Na$_{3}$(HSO$_{4}$)(SO$_{4}$) (P2$_{1}$/c) was studied in r²SCAN, where its slope of E$_{g}$ versus pressure equals 124 meV/GPa, its calculated dE_g/d ln V equals -4.74 eV, its calculated a$_{V}$ (lowest direct gap) equals -4.71 eV and its inverse volume compressibility equals 38.3 GPa.